First-principles data

tetragonal Ni9In2Sb (nickel indium antimonide) (P4/mmm, no. 123), neutral point defect V_In, 48 atoms per supercell by SOGGA => density of states within about 0.4 eV of the Fermi energy 1.127 states/eV per atom, spin polarization ratio near the Fermi energy -21.71 %, total spin magnetic moment of the cell 5.96 Bohr magnetons, largest atomic spin magnetic moment 0.401 Bohr magnetons
orthorhombic Mg-Pt-Pd compound Mg2PtPd (Cmmm, no. 65), neutral point defect Pd_Pt, 32 atoms per supercell by WC => density of states within about 0.4 eV of the Fermi energy 0.254 states/eV per atom
hexagonal As1 Au1 C2 Ti4 (P-6m2, no. 187) by DFT (LDA) => density of states within about 0.4 eV of the Fermi energy 0.674 states/eV per atom
trigonal C2 Hf3 N4 Zr3 (P3m1, no. 156) by DFT (LDA) => density of states within about 0.4 eV of the Fermi energy 0.269 states/eV per atom
tetragonal PdNiGe (palladium nickel germanide) (P4/nmm, no. 129), point defect As_Ge, sublattice concentration 1/8 by DFT (PBEsol) => density of states within about 0.4 eV of the Fermi energy 0.322 states/eV per atom
tetragonal Y-Sc-Ag-Cu compound YScAgCu (P4mm, no. 99), neutral point defect Ag_Y, 32 atoms per supercell by DFT (LDA) => density of states within about 0.4 eV of the Fermi energy 0.817 states/eV per atom
Sc4AgCu (P4/mmm), Cd substituting for Cu, 1 in 4 by DFT (r2SCAN) (remark: doubtful) => density of states within about 0.4 eV of the Fermi energy 0.826 states/eV per atom, total spin magnetic moment of the cell 13.19 Bohr magnetons
monoclinic As2 Sb2 Te3 (C2/m, no. 12) by rVV10 => density of states within about 0.4 eV of the Fermi energy 0.201 states/eV per atom
monoclinic Sc-Ta-Ag-Zn compound Sc7TaAg4Zn4 (C2/m, no. 12), pair in the far arrangement by DFT (r2SCAN) => density of states within about 0.4 eV of the Fermi energy 0.801 states/eV per atom, energy of the pair relative to the two isolated defects -0.021 eV
tetragonal Ir-Pt-Cu-Al compound Ir2PtCuAl8 (P422, no. 89) by DFT (LDA) => density of states within about 0.4 eV of the Fermi energy 0.423 states/eV per atom
güggenite (MgCu2O3), point defect F_O (5-fold site), F doping level: 16.7% by optB86b-vdW => density of states within about 0.4 eV of the Fermi energy 0.461 states/eV per atom
tetragonal Y3LuCu4C4 (yttrium lutetium copper carbide) (I-42m, no. 121) by DFT (PBEsol) => density of states within about 0.4 eV of the Fermi energy 0.366 states/eV per atom, formation energy referenced to the P42/mmc phases of YCuC and LuCuC 0.904 meV atom⁻¹